formula  symmetry  system  theory  mean radial shift ⟨Δr⟩ of the defect's first neighbours (negative if inward) [angstrom]  maximum host-atom displacement [angstrom]
lead hafnium titanium oxide (Pb2HfTiO6)  No. 99  neutral Ti-site vacancy, 40-atom host supercell  DFT (PBEsol)  -0.179  1.414